{"formula": "InTe2O5F", "sg": "C2221", "xc": "r²SCAN", "Te 5p orbital occupancy per atom": 1.9, "occupied Te 5p band center relative to the valence band maximum [eV]": -4.08, "O 2p orbital occupancy per atom": 5.0, "occupied O 2p band center relative to the valence band maximum [eV]": -2.50, "F 2p orbital occupancy per atom": 5.6, "occupied F 2p band center relative to the valence band maximum [eV]": -3.46}